## ZrNbGe2S8 (space group Immm)
DFT-PBEsol results
electronic density of states near the Fermi level (within about 0.4 eV): 0.282 states/eV per atom

## MnCoNi2 (space group Pmmm), +1% uniaxial strain along [001]
DFT-PBEsol results
electronic density of states near the Fermi level (within about 0.4 eV): 1.269 states/eV per atom
largest on-site spin moment: 2.763 μB
elastic strain energy: 0.871 meV atom⁻¹
uniaxial stress (+ tensile, − compressive): 2.692 GPa

## HfZrTa2W2 (space group Pmma)
DFT-r2SCAN results
remark: doubtful
electronic density of states near the Fermi level (within about 0.4 eV): 0.853 states/eV per atom

## hexagonal Laves phase Be2Fe
PW91 results
electronic density of states near the Fermi level (within about 0.4 eV): 0.384 states/eV per atom
spin polarization around the Fermi energy: -10.44 %
largest on-site spin moment: 1.835 μB

## TaMo3S8 (space group Pmm2, no. 25), -2.4% uniaxial strain along [001]
r²SCAN+D3(BJ) results
electronic density of states near the Fermi level (within about 0.4 eV): 0.216 states/eV per atom
elastic strain energy: 7.373 meV atom⁻¹
uniaxial stress (+ tensile, − compressive): -5.311 GPa

## NbVO4 (space group Pmn21, no. 31), +2.25% uniaxial strain along [010]
DFT-PBE results
electronic density of states near the Fermi level (within about 0.4 eV): 0.431 states/eV per atom
spin polarization around the Fermi energy: 68.65 %
largest on-site spin moment: 1.661 μB

## InB2As3 (space group P-6m2)
PBEsol+D3 results
electronic density of states near the Fermi level (within about 0.4 eV): 0.298 states/eV per atom

## Zr2Ti2Hf3Si5 (space group C2, no. 5)
r²SCAN+rVV10 results
electronic density of states near the Fermi level (within about 0.4 eV): 0.620 states/eV per atom

## NbMoN2 (space group P-3m1, no. 164), on the lattice of WMoN2
DFT-PBEsol results
electronic density of states near the Fermi level (within about 0.4 eV): 0.363 states/eV per atom

## NbWTa2S3Te3Se2 (space group P3m1, no. 156), -1% biaxial strain in the (0001) plane
DFT-r2SCAN results
electronic density of states near the Fermi level (within about 0.4 eV): 0.603 states/eV per atom

## thorium dodecaboride (space group Fm-3m, no. 225), +2.4% biaxial strain in the (111) plane, other dimensions held
DFT-PBEsol results
electronic density of states near the Fermi level (within about 0.4 eV): 0.134 states/eV per atom
elastic strain energy: 17.93 meV atom⁻¹
mean in-plane stress σ∥ (positive = tensile): 13.80 GPa

## TaPt3Se8 (space group P2/m, no. 10), +1.2% biaxial strain in the (100) plane
WC results
remark: doubtful: the average over energy may be far from the value at the Fermi level itself, and can even change the other way
electronic density of states near the Fermi level (within about 0.4 eV): 0.376 states/eV per atom

## In8N7As (space group Cm, no. 8)
DFT-r2SCAN results
electronic density of states near the Fermi level (within about 0.4 eV): 0.049 states/eV per atom

## TiZr2TaSe8 (space group C2/m), -0.75% biaxial strain in the (100) plane
DFT-PBEsol results
remark: doubtful: the average over energy may be far from the value at the Fermi level itself, and can even change the other way
electronic density of states near the Fermi level (within about 0.4 eV): 0.359 states/eV per atom

## manganese ditelluride (space group Pa-3, no. 205)
DFT (LDA) results
electronic density of states near the Fermi level (within about 0.4 eV): 0.916 states/eV per atom
spin polarization around the Fermi energy: -81.92 %
largest on-site spin moment: 1.102 μB
measured: ordered moment = 5 μB (cubic, for Mn, 4.2 K)

## Sn4S2Se3Te3 (space group P3m1, no. 156)
r²SCAN+D3(BJ) results
electronic density of states near the Fermi level (within about 0.4 eV): 0.209 states/eV per atom

## MgCo6Ga6 (space group P6/mmm, no. 191)
DFT (LDA) results
electronic density of states near the Fermi level (within about 0.4 eV): 1.014 states/eV per atom
spin polarization around the Fermi energy: -42.76 %
largest on-site spin moment: 0.494 μB

## K3NaCrCl6 (space group R-3m, no. 166), at 4 GPa
DFT-PBEsol results
electronic density of states near the Fermi level (within about 0.4 eV): 0.214 states/eV per atom
spin polarization around the Fermi energy: 100 %
largest on-site spin moment: 3.571 μB

## Ti3Co2Ni2Si5 (space group Pmm2, no. 25), +2% biaxial strain in the (001) plane
DFT-PBEsol results
electronic density of states near the Fermi level (within about 0.4 eV): 0.445 states/eV per atom

## GaScBAs3 (space group P63mc, no. 186), on the lattice of GaAlBAs3
vdW-DF-C09 results
electronic density of states near the Fermi level (within about 0.4 eV): 0.477 states/eV per atom

## TaPI (space group P-6m2, no. 187), P-6m2 order with 30% unlike pairs
DFT (LDA) results
electronic density of states near the Fermi level (within about 0.4 eV): 0.646 states/eV per atom

## WReTe4 (space group P21/m)
rev-vdW-DF2 results
electronic density of states near the Fermi level (within about 0.4 eV): 0.433 states/eV per atom

## Te3MoO12 (space group Pmm2, no. 25)
DFT-r2SCAN results
electronic density of states near the Fermi level (within about 0.4 eV): 0.066 states/eV per atom

## TaZrSe4 (space group P-3m1, no. 164)
vdW-DF results
electronic density of states near the Fermi level (within about 0.4 eV): 0.492 states/eV per atom

## Mo2Si5C7 (space group R3m, no. 160), +2% biaxial strain in the (0001) plane
DFT-PBEsol results
electronic density of states near the Fermi level (within about 0.4 eV): 0.261 states/eV per atom
elastic strain energy: 11.91 meV atom⁻¹
mean in-plane stress σ∥ (positive = tensile): 8.535 GPa

## NbSiC2 (space group P3m1, no. 156)
rSCAN results
electronic density of states near the Fermi level (within about 0.4 eV): 0.338 states/eV per atom

## Li8WO6 (space group R-3, no. 148), +3% biaxial strain in the (0001) plane
DFT-PBE results
remark: doubtful
electronic density of states near the Fermi level (within about 0.4 eV): 0.463 states/eV per atom

## MnFeCo2Pt2Ni2 (space group P4/mmm, no. 123), +2.4% biaxial strain in the (001) plane, other dimensions held
DFT-r2SCAN results
electronic density of states near the Fermi level (within about 0.4 eV): 0.721 states/eV per atom
spin polarization around the Fermi energy: -53.38 %
largest on-site spin moment: 3.786 μB

## HfNb5N6 (space group P-6m2, no. 187)
DFT-PBEsol results
electronic density of states near the Fermi level (within about 0.4 eV): 0.240 states/eV per atom

## Nb6WC2P5 (space group P3m1, no. 156)
DFT-PBE results
electronic density of states near the Fermi level (within about 0.4 eV): 0.371 states/eV per atom

## W3MoSi8 (space group P2/m, no. 10), +3% biaxial strain in the (010) plane
DFT-r2SCAN results
electronic density of states near the Fermi level (within about 0.4 eV): 0.120 states/eV per atom
elastic strain energy: 40.55 meV atom⁻¹
mean in-plane stress σ∥ (positive = tensile): 15.04 GPa

## Mg3Si2GeAs6 (space group P31m)
DFT-r2SCAN results
electronic density of states near the Fermi level (within about 0.4 eV): 0.210 states/eV per atom